{"compound": "hydrogen at an interstitial site near the junction of orthorhombic-phase HfO2(100) and amorphous SiO2", "system": "within amorphous SiO2, 0.7 Å off interface 1, attached to 1 O in charge state q = +1, to 1 Si in charge state q = -1", "method": "TASK", "remark": "one site in one model; a metastable level in HSE06; the same calculation in HSE06 missed its lab check", "defect charge transition energy (0/-1) above the valence band edge of orthorhombic HfO2 [eV]": 0.12}
{"compound": "an O vacancy near the interface of orthorhombic HfO2(100) on amorphous Al2O3", "system": "5.9 Å into the orthorhombic HfO2 from interface 1, at a site bonded to 3 Hf", "method": "r2SCAN", "remark": "one site in one model; the defect moves or rebonds away from this site; the same calculation in HSE06 missed its lab check", "defect charge transition energy (+2/0) above the valence band edge of orthorhombic HfO2 [eV]": 3.92}